[ωB97M-V//ωB97X-D3(BJ)] dissociative electron attachment to gas-phase TiCl₄(AsH₃) yielding TiCl₃(AsH₃)⁻ + Cl (remark: not checked against measurements; far from the other functionals): thermodynamic energy threshold E_thr at 0 K = 1.04 eV
[ωB97M-V//ωB97X-D3(BJ)] gas-phase ion-pair formation e⁻ + TaEtCl4 → TaCl4⁻ + C2H5⁺ + e⁻ (remark: not checked against measurements; far from the other functionals; a ground state's spin is unsure): thermodynamic energy threshold E_thr at 0 K = 8.23 eV
[CCSD(T)//ωB97X-D3(BJ)] gas-phase dissociative electron attachment e⁻ + SeCl(NMe2) → Se(NMe2)⁻ + Cl (remark: not checked against measurements): thermodynamic energy threshold E_thr at 0 K = 1.06 eV
[CCSD(T)//ωB97X-D3(BJ)] the gas-phase dissociative ionization e⁻ + Ru(Me-amd) → Ru⁺ + Me-amd + 2 e⁻, Me-amd: N,N'-dimethylacetamidinato (remark: not checked against measurements; a ground state's spin is unsure; an atom's spin-orbit lowering may be too small): thermodynamic energy threshold E_thr at 0 K = 10.11 eV
[PBE0-D3(BJ)//ωB97X-D3(BJ)] gas-phase dissociative attachment (e + W(CO)₅(PH₃) → CO + W(CO)₄(PH₃)⁻) (remark: not checked against measurements): thermodynamic energy threshold E_thr at 0 K = 0.26 eV
[B2GP-PLYP-D3(BJ)//ωB97X-D3(BJ)] gas-phase ion-pair formation e⁻ + MoCp2(OH)2 → MoCp2(OH)⁺ + OH⁻ + e⁻ (remark: not checked against measurements): thermodynamic energy threshold E_thr at 0 K = 6.78 eV
[ωB97M-V//ωB97X-D3(BJ)] gas-phase ion-pair formation e⁻ + GaCl2(NHtBu) → GaCl2⁻ + NHtBu⁺ (rearranged) + e⁻ (remark: not checked against measurements): thermodynamic energy threshold E_thr at 0 K = 5.25 eV
[CCSD(T)//ωB97X-D3(BJ)] reaction SnCl₂(NH₂)₂(g) + e⁻ → SnCl₂(NH₂)⁺(g) + NH₂⁻(g) + e⁻ (remark: not checked against measurements): thermodynamic energy threshold E_thr at 0 K = 10.38 eV
[CCSD(T)//ωB97X-D3(BJ)] CFI₂ + Cl⁻ channel of DEA to gaseous CFClI₂ (remark: not checked against measurements): thermodynamic energy threshold E_thr at 0 K = -0.44 eV
[B2GP-PLYP-D3(BJ)//ωB97X-D3(BJ)] gas-phase dissociative ionization e⁻ + SnCl3(NEtMe) → SnCl2(NEtMe) + Cl⁺ + 2 e⁻ (remark: not checked against measurements): thermodynamic energy threshold E_thr at 0 K = 16.11 eV
[ωB97M-V//ωB97X-D3(BJ)] inelastic electron–GeH₂Cl collision yielding the anion Cl⁻ and a GeH₂⁺ cation made of loosely bound fragments in the gas phase (remark: not checked against measurements): thermodynamic energy threshold E_thr at 0 K = 8.13 eV
[r2SCAN-D4//ωB97X-D3(BJ)] the gas-phase dissociative ionization e⁻ + As2H4 → AsH2AsH + H⁺ + 2 e⁻, parent molecule: diarsane: thermodynamic energy threshold E_thr at 0 K = 16.58 eV
[PBE0-D3(BJ)//ωB97X-D3(BJ)] gas-phase dissociative electron attachment e⁻ + GaH(OtBu) → GaH⁻ + OtBu (remark: not checked against measurements): thermodynamic energy threshold E_thr at 0 K = 2.17 eV
[B2GP-PLYP-D3(BJ)//ωB97X-D3(BJ)] gas-phase dissociative ionization e⁻ + MgH(NMe2) → MgH + NMe2⁺ + 2 e⁻ (remark: not checked against measurements; a ground state's spin is unsure; the ion is taken intact, though it has a lower isomer): thermodynamic energy threshold E_thr at 0 K = 11.74 eV
[B2GP-PLYP-D3(BJ)//ωB97X-D3(BJ)] gas-phase dissociative electron attachment e⁻ + AlCl(OiPr) → AlCl⁻ + OiPr (remark: not checked against measurements): thermodynamic energy threshold E_thr at 0 K = 2.87 eV
[B2GP-PLYP-D3(BJ)//ωB97X-D3(BJ)] gas-phase ion-pair formation e⁻ + ZnMe(OMe) → ZnMe⁺ + OCH3⁻ + e⁻ (remark: not checked against measurements): thermodynamic energy threshold E_thr at 0 K = 9.47 eV
[r2SCAN-D4//ωB97X-D3(BJ)] the gas-phase dissociative electron attachment e⁻ + BMe(OtBu) → BMe + OtBu⁻ (remark: not checked against measurements): thermodynamic energy threshold E_thr at 0 K = 3.25 eV
[r2SCAN-D4//ωB97X-D3(BJ)] FeCl(CO)₄ + Cl⁻ channel of DEA to gaseous FeCl₂(CO)₄ (remark: not checked against measurements): thermodynamic energy threshold E_thr at 0 K = -1.24 eV
[PBE0-D3(BJ)//ωB97X-D3(BJ)] gas-phase ion-pair formation e⁻ + Ir(hfac)(CO) → Ir(hfac)⁻ + CO⁺ + e⁻, hfac: hexafluoroacetylacetonato (remark: not checked against measurements): thermodynamic energy threshold E_thr at 0 K = 15.32 eV
[ωB97M-V//ωB97X-D3(BJ)] the gas-phase ion-pair formation e⁻ + GaMe(SH) → Ga(SH)⁺ + CH3⁻ + e⁻ (remark: not checked against measurements): thermodynamic energy threshold E_thr at 0 K = 9.95 eV
[B2GP-PLYP-D3(BJ)//ωB97X-D3(BJ)] gas-phase dissociative electron attachment e⁻ + WO2(OH)(OtBu) → WO(OH)(OtBu)⁻ + O (remark: not checked against measurements): thermodynamic energy threshold E_thr at 0 K = 6.56 eV
[CCSD(T)//ωB97X-D3(BJ)] gas-phase dissociative electron attachment e⁻ + CoMe(CO)2 → CoMe(CO)⁻ + CO (remark: not checked against measurements): thermodynamic energy threshold E_thr at 0 K = -0.50 eV
[CCSD(T)//ωB97X-D3(BJ)] gas-phase ion-pair formation e⁻ + GaH(NMe3) → GaH⁻ + NMe3⁺ + e⁻ (remark: not checked against measurements): thermodynamic energy threshold E_thr at 0 K = 8.33 eV
[B2GP-PLYP-D3(BJ)//ωB97X-D3(BJ)] electron-induced loss of a singly charged fluorine cation from gas-phase CrF₂ leaving neutral CrF and 2 free electrons (remark: not checked against measurements): thermodynamic energy threshold E_thr at 0 K = 22.56 eV
[CCSD(T)//ωB97X-D3(BJ)] the gas-phase dissociative ionization e⁻ + SiMe(NH2)3 → Si(NH2)3 + CH3⁺ + 2 e⁻ (remark: not checked against measurements): thermodynamic energy threshold E_thr at 0 K = 13.84 eV
[r2SCAN-D4//ωB97X-D3(BJ)] gas-phase dissociative electron attachment e⁻ + Co(CO)(NO)(CNMe) → Co(CO)(NO) + CNMe⁻ (as loosely held pieces), CNMe: methyl isocyanide (remark: not checked against measurements): thermodynamic energy threshold E_thr at 0 K = 2.08 eV
[PBE0-D3(BJ)//ωB97X-D3(BJ)] gas-phase dissociative electron attachment e⁻ + Mo(NtBu)Br2 → Mo(NtBu)Br⁻ + Br (remark: not checked against measurements): thermodynamic energy threshold E_thr at 0 K = 2.59 eV
[PBE0-D3(BJ)//ωB97X-D3(BJ)] In(OH) + O⁻ channel of DEA to gaseous InO(OH) (remark: not checked against measurements): thermodynamic energy threshold E_thr at 0 K = 0.88 eV
[B2GP-PLYP-D3(BJ)//ωB97X-D3(BJ)] SnF + H⁻ channel of DEA to gaseous SnHF (remark: not checked against measurements): thermodynamic energy threshold E_thr at 0 K = 1.95 eV
[B2GP-PLYP-D3(BJ)//ωB97X-D3(BJ)] the gas-phase dissociative ionization e⁻ + SiO2 → SiO⁺ + O + 2 e⁻ (remark: not checked against measurements): thermodynamic energy threshold E_thr at 0 K = 15.98 eV
[B2GP-PLYP-D3(BJ)//ωB97X-D3(BJ)] gas-phase dissociative ionization e⁻ + C6H5F → Ph⁺ + F + 2 e⁻, parent molecule: fluorobenzene (remark: this method's mean absolute error is over its lab check's limit): thermodynamic energy threshold E_thr at 0 K = 13.57 eV
[r2SCAN-D4//ωB97X-D3(BJ)] e + AsHF → H + AsF+ + 2e (dissociative ionization, gas phase) (remark: not checked against measurements): thermodynamic energy threshold E_thr at 0 K = 12.25 eV